A N_O-V_Zn pair in InGaZnO4 in P2/m, monoclinic (Ga and Zn ordered in rows, charge -2, spin 1/2, on the O site with 2 Ga and 2 Zn at a mean 2.03 Å, about Cs symmetry, nucleus: Zn with 1 N at 1.95 Å and 4 O at 2.00 to 2.15 Å, 1.95 Å from the atom with the most spin) was studied in DD-PBE0 on HSE06 geometries, where its ⁶⁷Zn electric quadrupole coupling e²qQ/h equals -18.3 MHz and its spin density integrated over the atom's Voronoi cell equals 0.002 electrons. V_Zn in wurtzite ZnO in P6_3mc, hexagonal (charge +1, spin 3/2, about C3v symmetry, nucleus: Zn with 4 O at 1.91 to 2.00 Å, 3.29 Å from the atom with the most spin, mean of 3 alike) was studied in r2SCAN on HSE06 geometries, where its ⁶⁷Zn electric quadrupole coupling e²qQ/h equals -9.96 MHz and its spin density integrated over the atom's Voronoi cell equals 0.010 electrons.